Simulation summary

monoclinic Zr2Sn3S7Se3 (Cm) was studied in rVV10, where its directionally averaged hole effective mass (harmonic mean) equals 0.720 m_e, its Hill shear modulus equals 18.56 GPa, its VRH-averaged elastic modulus E equals 47.18 GPa and its ν (Hill average) equals 0.271.